DFT results

At the DFT-r2SCAN level, rhombohedral SrCa2V2O8 in R-3, No. 148 shows an energy above the ground-state hull of 0.0 meV/atom, a cohesive energy per atom of 6.04 eV per atom and a theoretical density of 3.89 g/cm^3.

According to DFT-r2SCAN, Er2Cu(SO4)2(TeO3)2 in P-1 (remark: 4f levels left out) has an energy above the ground-state hull of 0.0 meV/atom, a theoretical density of 5.69 g/cm^3, a net magnetic moment excluding 4f moments of 0.00 μB per formula unit and a formation energy with SOC of -1.991 eV per atom.